DFT results

1. CsBiO$_{2}$ (P4mm): DFT-r2SCAN theoretical lowest direct bandgap 1.96 eV
2. Sb2O3 (Fd-3m): DD-r2SCANH with spin-orbit coupling lowest direct band-to-band transition energy minus band gap in DD-r2SCANH 0.19 eV
3. Bi2ScInO6 (R3): G0W0 from r2SCAN (with r2SCAN's spin-orbit coupling added) theoretical G0W0+SOC direct band gap 4.29 eV, theoretical difference between the direct and fundamental band gaps (G0W0+SOC) 0.26 eV
4. YOs$_{3}$B$_{2}$ (P6/mmm): DFT-r2SCAN magnetic moment 0.00 μ_B/atom
5. Th$_{2}$Re$_{3}$Tc (P6$_{3}$/mmc): PBEsol with the coupling to phonons electronic specific heat coefficient γ 18.90 mJ/(mol K²)
6. Mo$_{3}$Tc (Fm$\bar{3}$m), wavelength: 633, thickness: 10: DFT-r2SCAN C* 9, flat-surface solar absorptance 31 %, light transmittance τ$_{v}$ of a layer of thickness 10 nm under daylight illumination 11 %, hyperbolic window width ΔE 0.00 eV, reflectance contrast between polarisations at 633 nm 0 points
7. Na$_{2}$ZrBr$_{6}$ (P$\bar{3}$1m): r2SCAN, of the electrons alone linear birefringence 0.020, n 1.818
8. MoTc$_{2}$B$_{4}$C (P3m1): time-dependent LDA position of the main maximum of −Im(1/ε) in TD-DFT 27.1 eV